Q: What does LAK on r2SCAN geometries give for an O atom (bonded to 3 Ga and 1 Zn; 3.90 Å from the defect) at interstitial H (charge -1; as H on metal; nearest metals Zn at 1.7 Å, In at 2.1 Å, Zn at 2.9 Å, Ga at 3.0 Å and In at 3.2 Å) in amorphous form of InGaZnO₄ (remark: such values missed their lab check; a learned potential made the glass; usually not the lowest form at this charge; includes a lasting rearrangement of the glass)?
A: The quadrupole coupling C_Q of ¹⁷O is -1.99 MHz.